1. amorphous SiOCN with 11% H (modelled as Si40O40N18C10H14), one Cl2 molecule: r2SCAN on r2SCAN+rVV10 geometries (remark: not checked against measurements; the glass is a bond-switching model; for the intact gas, which may also react with the glass; may be too low, as a cell with no path isn't counted) activation energy for permeation, from the gas phase to the top of the easiest path through the glass (median of 2 cells) 0.85 eV, median percolation barrier for diffusion through 2 glass cells, each measured from its deepest site 1.00 eV
2. the aqueous oxidation of the Ge-Te bond of GeH2(OH)-TeGeH3 (a cluster model of GeTe) by Br2, 3 further explicit waters, etchant at 1 mol/L, multistep oxidation: LC-ωPBE-D3(BJ)/SMD//B3LYP-D4 (remark: this method missed its lab check) ΔG<sub>RC</sub> relative to isolated reactants (T = 25 °C) 43.8 kJ/mol, Gibbs energy of the uncleaved intermediate referenced to infinitely separated reactants at 25 °C -55.6 kJ/mol, product-complex free energy at 25 °C, referenced to the free reactants -142.9 kJ/mol